Computed values

1. ZrSiC2 (P63mc), (11-20) surface, 8.2 Å film: DFT-PBEsol mean nearest-neighbour distance 1.926 Å, separation of the film's two opposite outermost atomic planes 6.904 Å, shortest interatomic distance 1.782 Å
2. TiNbSi4 (Amm2), (010) surface, 3.5 Å film: DFT-PBEsol mean nearest-neighbour distance 2.463 Å, separation of the film's two opposite outermost atomic planes 3.173 Å, shortest interatomic distance 2.366 Å
3. SnGeBi2Sb2Te8, sheet: DFT-PBEsol mean nearest-neighbour distance 2.957 Å, distance between the outermost atomic planes 11.18 Å, unit cell dimension a 4.261 Å, unit-cell edge length b 7.394 Å, average distance from Ge to its 3 nearest neighbors 2.790 Å, average distance from Sn to its 3 nearest neighbors 2.949 Å
4. (001)-oriented rock-salt indium(II) telluride surface, 18.9 Å film: DFT-PBE mean nearest-neighbour distance 3.098 Å, separation of the film's two opposite outermost atomic planes 16.60 Å, shortest interatomic distance 3.037 Å
5. (11-20)-oriented rhombohedral NiSnAs<sub>2</sub> surface (R3m, #160), 8.0 Å film: DFT-PBE mean nearest-neighbour distance 2.455 Å, separation of the film's two opposite outermost atomic planes 5.845 Å, shortest interatomic distance 2.305 Å
6. (001)-oriented tetragonal Hf<sub>2</sub>TaC<sub>3</sub> surface (I4/mmm, #139), 20.6 Å film: DFT-PBE mean nearest-neighbour distance 2.239 Å, separation of the film's two opposite outermost atomic planes 18.25 Å, shortest interatomic distance 2.181 Å
7. orthorhombic WMoSe<sub>2</sub>Te<sub>2</sub> (Pmn2<sub>1</sub>, #31), 2D slab, 1 layer: r²SCAN+D3(BJ) mean nearest-neighbour distance 2.614 Å, distance between the outermost atomic planes 3.921 Å, unit cell dimension a 3.386 Å, unit-cell edge length b 6.122 Å
8. rhombohedral zinc silicon nitride (ZnSiN<sub>2</sub>) (R-3m, #166), (11-20) surface plane, 5.6 Å film: DFT-PBEsol mean nearest-neighbour distance 1.832 Å, separation of the film's two opposite outermost atomic planes 4.556 Å, shortest interatomic distance 1.736 Å